DFT results

MS2 gives rutile tantalum dioxide a density of states within about 0.2 eV of the Fermi energy of 0.398 states/eV per atom.

PBEsol predicts that AlInGa2N2As2 (Pm) has a density of states within about 0.4 eV of the Fermi energy of 0.041 states/eV per atom, a G$_H$ of 48.71 GPa, a Young's modulus (Voigt–Reuss–Hill average) of 126.3 GPa, an ω$_{max}$(Γ) of the simulation cell of 588.3 cm-1, a mixing energy relative to InGaNAs and AlGaNAs in the Pmc21 structure of 24.65 meV/atom and an isotropic Poisson ratio (VRH) of 0.297.

PBE0 gives aluminium sulfide (Al$_2$S$_3$) (Cc, No. 9) a calculated VBM–CBM gap of 4.75 eV. Measurements on Al2S3 (wurtzite) find a band gap of 4.1 eV (298 K).

PET-OMAD-S (machine-learned potential) predicts that GaAlN2 (P3m1) has a mean atomic volume of 10.9 Å^3/atom.

PBEsol gives SnCa$_6$O$_8$ (Fm$\bar{3}$m, No. 225) (remark: without LO-TO splitting) a highest optical phonon frequency at Γ of 524 cm-1.

PBEsol predicts that CaSrAsBr (R3m, No. 160) has an effective mass of electrons of 0.42 m₀.

PET-OMat-S (machine-learned potential) gives TiIr7 (Fm-3m) (+1% biaxial strain in the (001) plane) (remark: without LO-TO splitting) a highest optical phonon frequency at Γ of 198 cm-1.

MACE-MPA-0 (machine-learned potential) gives V2Cr3 (I4/mmm) (-1% biaxial strain in the (110) plane) an energy relative to the unstrained structure of 2.838 meV/atom and a mean in-plane stress σ$_∥$ (positive = tensile) of -3.713 GPa.

evGW0@r2SCAN predicts that Na$_2$SiSeO$_6$ (R3, No. 146) (+2.25% biaxial strain in the (11-20) plane) has a calculated VBM–CBM gap of 6.07 eV.

PBEsol predicts that SrSnS2 (Cm) has a mean atomic volume of 25.7 Å^3/atom.

r2SCAN predicts that ZnCd$_3$S$_2$Te$_2$ (R3m, No. 160) has a cell length a of 4.315 Å, a length of lattice vector c of 42.31 Å, a ρ of 5.272 g/cm³ and a mean nearest-neighbour (NN) spacing of 2.568 Å.

PBEsol gives SnTaSi$_2$CGe$_3$ (Cm, No. 8) a Debye temperature from elastic constants of 255.6 K.

r2SCAN gives Ag$_8$TeF$_6$ (R$\bar{3}$, No. 148) a calculated VBM–CBM gap of 0.00 eV.

PBEsol predicts that lithium thiogallate (LiGaS$_2$) (I$\bar{4}$2d, No. 122) (on the lattice of LiAlS2) has a static dielectric constant κ of 7.8.

MACE-MPA-0 (machine-learned potential) gives Co4Al3Si (P4/mmm) a B$_0$ of 202 GPa.

HSE06 predicts that Ag4Sn2Se3STe2 (P1) has a ΔH$_f$ of -0.28 eV per atom.